Calculated properties

crystal & system & functional & remark & activation energy Ea measured from the adsorbed state [eV] & energy of the activated complex with the isolated reactants taken as zero [eV] & reverse barrier height measured from the adsorbed product state [eV] & largest energy rise from any state to any later state along the reaction coordinate, including product desorption [eV] \\
\hline
(101)-oriented alpha-cristobalite SiO2 with a silanol number of 4.9 OH/nm2 (all single silanols) & reaction La-O-H* + TiCl4 → La-O-TiCl3* + HCl (next cycle's ligand exchange; following O-H* + LaCp3 → O-La(C5H5)2* + CpH and then O-La(C5H5)2* + H2O → O-La(C5H5)(OH)* + CpH and then O-La(C5H5)(OH)* + H2O → O-La(OH)2* + CpH; the grafted La is bonded to two O and two OH of the surface), simulation box cross-sectional area: 1.63 nm2 & rev-vdW-DF2//r²SCAN+rVV10 & r2SCAN+rVV10 missed its lab check on barriers; a lower path may exist; the starting surface has a lower form & 0.66 & -1.02 & 0.21 & 0.77 \\